Simulation summary

1. orthorhombic Pt3 Rh3 V2 (Pmmm, #47): r²SCAN Vzz at the V nucleus -1.62 ×10²¹ V/m², asymmetry parameter η of the V EFG tensor 0.75, absolute value of eQV_zz/h at the vanadium nucleus 2.03 MHz, highest NQR transition frequency for V 0.410 MHz
2. LaCuAu2 (C2/c): r²SCAN DOS at the Fermi level 0.57 per eV per atom